Computed values

adsorbate-free Ru(0001), intact adsorbed TaF5, 0.99 nm⁻² coverage / r2SCAN on r2SCAN+rVV10 geometries / work function Φ of the adsorbate/substrate system 5.81 eV
p(2×1)-O/Mo(110) (0.5 ML, threefold hollow), intact adsorbed Si2H6, 0.89 nm⁻² coverage / r2SCAN on r2SCAN+rVV10 geometries (remark: partly dissociated, with a bond stretched by over 18%) / work function Φ of the adsorbate/substrate system 5.07 eV